Computed values

With HSE06, we obtain for Se3 V2 [P-1] a computed direct gap Eg^dir of 0.91 eV.

Calculations on Na2 Ni2 O6 Te1 [C2/m] with r2SCAN+U yield a computed direct gap Eg^dir of 3.02 eV and a computed E_gap with SO coupling of 3.02 eV.

With HSE06, we obtain for K1 Mn1 O8 W2 [C2/m] a computed direct gap Eg^dir of 3.46 eV and a computed E_gap with SO coupling of 3.45 eV.

With HSE06, we obtain for LiGa4VO8 [C2/m] a computed direct gap Eg^dir of 2.87 eV.

Calculations on Al1 Hg1 In1 Te4 [I-4] with HSE06 yield a computed direct gap Eg^dir of 1.79 eV, a computed E_gap with SO coupling of 1.49 eV and a computed minimum direct band gap with spin-orbit coupling of 1.49 eV.

With HSE06, we obtain for Rb2CaGeI6 [Fm-3m] a computed direct gap Eg^dir of 3.38 eV, a computed E_gap with SO coupling of 3.19 eV and a computed minimum direct band gap with spin-orbit coupling of 3.19 eV.

With HSE06, we obtain for C4 Cd3 O12 Tl1 [R32] a computed direct gap Eg^dir of 1.22 eV and a computed E_gap with SO coupling of 1.12 eV.

With HSE06, we obtain for B2 F8 Sr1 [C2/m] a computed direct gap Eg^dir of 10.88 eV and a computed E_gap with SO coupling of 10.81 eV.

Calculations on F7 In2 Na1 [Cmmm] with HSE06 yield a computed direct gap Eg^dir of 6.10 eV and a computed E_gap with SO coupling of 6.05 eV.

Calculations on Ni1 Pd1 Sn2 Ti2 [Pm] with HSE06 yield a computed direct gap Eg^dir of 0.56 eV, a computed E_gap with SO coupling of 0.43 eV and a computed minimum direct band gap with spin-orbit coupling of 0.55 eV.

Calculations on MgBr2·9H2O [C2/c] with r2SCAN+rVV10 yield a computed direct gap Eg^dir of 5.01 eV.

Calculations on Fe1 Li2 O8 S2 [P21/c] with HSE06 yield a computed direct gap Eg^dir of 4.22 eV.

Calculations on Ba1 Bi1 Fe1 O6 Sr1 [F-43m] with HSE06 yield a computed direct gap Eg^dir of 1.29 eV.

Calculations on C2 Cu1 K2 O6 [Fdd2] with HSE06 yield a computed direct gap Eg^dir of 4.06 eV.

With HSE06, we obtain for Cl6 K3 Na1 Tl2 [C2/m] a computed direct gap Eg^dir of 4.81 eV, a computed E_gap with SO coupling of 4.61 eV and a computed minimum direct band gap with spin-orbit coupling of 4.62 eV.

With HSE06, we obtain for double perovskite La2CoTiO6 a computed direct gap Eg^dir of 3.92 eV.

Calculations on Bi1 Cl2 I1 [C2/m] with HSE06 yield a computed direct gap Eg^dir of 3.41 eV, a computed E_gap with SO coupling of 2.26 eV and a computed minimum direct band gap with spin-orbit coupling of 2.35 eV.

With HSE06, we obtain for O8 Pa1 Sr6 [Fm-3m] a computed direct gap Eg^dir of 1.15 eV.

With HSE06, we obtain for F6 Fr2 K1 Pd1 [I4/mmm] a computed direct gap Eg^dir of 2.93 eV.

Calculations on Mn4 O8 Sr1 [R-3m] with HSE06 yield a computed direct gap Eg^dir of 1.43 eV.

With HSE06, we obtain for In1 Nb1 O3 [R-3] a computed direct gap Eg^dir of 2.05 eV and a computed E_gap with SO coupling of 1.53 eV.

Calculations on B6 Ba2 Ca1 O12 [R-3] with r2SCAN yield a computed direct gap Eg^dir of 6.05 eV.

Calculations on MnCr2GeSe6 [R3] with HSE06 yield a computed direct gap Eg^dir of 0.93 eV.

With r2SCAN+U, we obtain for Bi1 Co1 F6 Rb1 [P3] a computed direct gap Eg^dir of 4.01 eV and a computed E_gap with SO coupling of 3.55 eV.